Simulation summary

We ran r²SCAN+rVV10 on LaW2As5 (P-1) and found that its theoretical density is 8.71 g/cm³, its E<sub>hull</sub> (compound itself excluded from the hull) is 89 meV atom⁻¹, its atomisation energy per atom is 4.99 eV atom⁻¹ and its N(E<sub>F</sub>) is 0.25 per eV per atom. We ran r2SCAN meta-GGA on TbTiVN<sub>4</sub> (P2<sub>1</sub>2<sub>1</sub>2<sub>1</sub>) and found that its V/N is 13.1 Å3/atom. When the (001) Ir<sub>3</sub>Te surface (P4/nmm) is calculated with r2SCAN meta-GGA, the surface energy per unit area is 0.06 J/m². We ran r2SCAN meta-GGA on CaMn<sub>3</sub>Ge (I4/mmm) and found that its total magnetic moment per atom is 0.10 μB per atom. We ran r²SCAN+rVV10 on ZnGe<sub>2</sub>P<sub>2</sub> (P1) and found that its V/N is 20.3 Å3/atom. We ran r²SCAN+rVV10 on CuCF<sub>6</sub> (C2/m) and found that its ΔE<sub>f</sub> is -1.90 eV atom⁻¹. We ran r²SCAN+U+rVV10 on CoO(CO<sub>2</sub>)F (P4/nmm) and found that its total magnetic moment per atom is 0.00 μB per atom. We ran r2SCAN meta-GGA on Sr<sub>3</sub>Ni<sub>2</sub>O<sub>6</sub> (R-3c) and found that its V/N is 12.7 Å3/atom.